Computed values

We ran r2SCAN+rVV10, calibrated on F₃KRuSn₃ (Pm3̄m, cubic) and found that its tin-119 chemical isomer shift is 2.75 mm/s.

We ran r2SCAN meta-GGA on CdMg₃₀O₃₂Zn (P4/mmm, tetragonal) and found that its average volume per atom is 9 Å³/atom.